With GGA-PBEsol, we obtain for MgHg5S6 (R32) (remark: doubtful: it relaxed to a cell whose proportions differ from the given one's by over 8%; without LO-TO splitting) a highest Γ-point phonon frequency of 341 1/cm.
With r²SCAN+D3(BJ), we obtain for SnTe2 (R-3m) a volume per atom of 31.9 Å3/atom.
With LDA, we obtain for VWSe2Te2 (P-6m2) a density of states within about 0.2 eV of the Fermi energy of 0.540 states/eV per atom, a spin polarization ratio near the Fermi energy of -0.91 % and a maximum atom-resolved spin moment of 0.543 μB.
Calculations on TaS<sub>2</sub>H (R3m) with optB88-vdW yield a calculated E<sub>g</sub> (direct) of 2.242 eV.